Q: What does PBEsol ΔSCF on r²SCAN+rVV10 geometries give for a surface W atom (bonded to 10 W, and to F of the adsorbate; 0.3 Å above the adsorbate-free surface's top heavy atom) beside reacted hexafluorobutadiene (split into 3 × F (on W) and C4F3 (on W)) on clean W(110) (adsorbed at an areal density of 0.88/nm²) (remark: its lab check passed, but had no case like this; other products may be lower)?
A: The binding energy of the W 4f7/2 photoemission line (zero at the Fermi level, calibrated using one measured line) is 31.79 eV and the EB(W 4f7/2) − EB(substrate W 4f7/2) is 0.40 eV.